{"compound": "Mg_Ga near the a-SiO2/a-InGaZnO4 interface", "system": "within non-crystalline InGaZnO4, 2.7 Å from interface no. 1", "method": "TASK", "remark": "one site in one model; shallow levels aren't counted", "thermodynamically stable charge state with EF at the valence band maximum of amorphous InGaZnO4 [e]": 1, "q(EF = E_CBM), a-InGaZnO4 [e]": -1}